DFT results

Y2RhGa3 (Cm) | r2SCAN | mean density of states in a window of roughly ±0.2 eV centred on EF 0.555 states/eV per atom
TaRu₅Si₄ (No. 123), -0.75% (110) biaxial strain | PBEsol | calculated electronic band gap 0.0 eV
HfWN₂ (No. 187) | r2SCAN | calculated density 12.91 g/cc | mean nearest-neighbor separation 2.096 Å | a-axis length 3.631 Å | lattice parameter c 4.398 Å | average nearest-neighbor distance at the 5-coordinate Hf site 2.137 Å
CaCo₂Si₂ (No. 139) | HSE06 | mean density of states in a window of roughly ±0.2 eV centred on EF 0.219 states/eV per atom
Ca₃Ag₂Si (No. 123) | AM05 | calculated electronic band gap 0.0 eV
Ga5AlAs4Sb2 (Pmm2) | HSE06 | K0 65 GPa
WRu₃Si₄ (No. 146) | PBEsol | volume 13 Å3/atom
BaMg₂Au₂ (No. 139) | r2SCAN | ΔHf -0.7 eV atom⁻¹
CuInSn (P42/mmc) | HSE06 | ΔHf 0.0 eV atom⁻¹
ZrPtCuAl (No. 216) | PBEsol | volume 16 Å3/atom
Be₃ZnO₄ (No. 121) | PBEsol | ΔHf -2.4 eV atom⁻¹
CaIn2Te4 (Cccm) | PET-OMAD-S (machine-learned potential) (remark: without LO-TO splitting) | ω_max(Γ) 193 cm-1
MgTe (No. 164) | HSE06+D3(BJ) | calculated electronic band gap 2.7 eV; vs experiment: MgTe (phase not stated): band gap = 3.49 eV
Zn₃ScAlS₆ (No. 160) | r²SCAN+D3(BJ) | directionally averaged hole effective mass (harmonic mean) 0.769 m₀
TiNbMo₄ (No. 164) | PBEsol | mean density of states in a window of roughly ±0.2 eV centred on EF 0.713 states/eV per atom | shear modulus (VRH average) 80.62 GPa | Hill Young's modulus EH 216.9 GPa | C11 341.0 GPa | C12 163.7 GPa | C13 200.3 GPa
K₂SrO₂ (No. 164) | mBEEF (remark: doubtful: it relaxed to a cell whose proportions differ from the given one's by over 8%) | ΔHf -1.8 eV atom⁻¹